Calculated properties

Formula, Space group, System, Functional, Remark, Result, experimental value
Li3InP2, I-42d, -, DFT-r2SCAN, -, cell volume per atom 18 Å³/atom, -
scandium aluminate, "R-3, #148", -, DFT-r2SCAN, -, B0 217 GPa, "ScAlO3 (orthorhombic perovskite, Pnma): bulk modulus = 218 GPa (298 K)"
manganese monofluoride, "P-4m2, #115", -, r2SCAN+U+rVV10, -, cell volume per atom 16 Å³/atom, -
Zr₅BN₄, "I4/m, #87", -, DFT-r2SCAN, -, ρ_calc 6.93 g cm⁻³; energy above the convex hull of competing phases 20 meV/atom; cohesive energy 7.10 eV per atom; D(EF) 0.26 per eV per atom, -
LiAgSn2F10·2H2O, P1, -, DFT-r2SCAN, -, shear modulus 13 GPa; elastic modulus 33 GPa, -
holmium gallium aluminum silicide (Ho₄Ga₂AlSi₂), "C2/m, #12", -, DFT-r2SCAN, -, cell volume per atom 21 Å³/atom, -
cesium erbium indium bromide (Cs₂ErInBr₆), "C2/c, #15", -, DFT-HSE06, 4f levels left out, computed Eg^dir 4.31 eV; computed fundamental gap including spin–orbit effects 4.10 eV, -
aluminum ruthenium oxide (Al₂RuO₅), "Cmcm, #63", -, DFT-r2SCAN, -, net magnetization 0.0 μB per atom, -
Co₃Zn₄ intermetallic, "R-3m, #166", -, DFT-r2SCAN, -, E_form 0.0 eV per atom, -
WOs₃ intermetallic, "P6₃/mmc, #194", -, the RPA on the bulk modulus (on r2SCAN's orbitals), -, bulk modulus K calculated within the RPA 378 GPa, -
CsMn₄SbS₃, "Cmcm, #63", (010) slab, DFT-r2SCAN, -, γ_surf 0.1 J m⁻², -
TiGe3N5, P63/mmc, -, DFT-r2SCAN, -, cell volume per atom 11 Å³/atom, -
strontium hafnium sulfide (Sr₂HfS₄), "Pbam, #55", (101) slab, r2SCAN+rVV10, -, γ_surf 0.7 J m⁻², -
nickel zirconium oxide (NiZr₂O₅), "P2₁/c, #14", -, r2SCAN+U, -, E_form -3.1 eV per atom, -
zinc cobalt oxide (Zn₃CoO₄), "P3m1, #156", -, r2SCAN+U, -, computed bandgap 1.0 eV, -
tungsten molybdenum nitride (WMo₂N), "C2/m, #12", -, DFT-r2SCAN, -, cell volume per atom 13 Å³/atom, -